Computed values

CuGaTeS [Cc]; LDA (remark: doubtful: it includes the strain energy of another functional's geometry); energy of mixing from CuGaTe2 and CuGaS2 in the I-42d structure: 30.85 meV/atom
Cu2Ga2TeS3 [C2, no. 5]; LDA (remark: doubtful: it includes the strain energy of another functional's geometry); energy of mixing from CuGaTe2 and CuGaS2 in the I-42d structure: 36.80 meV/atom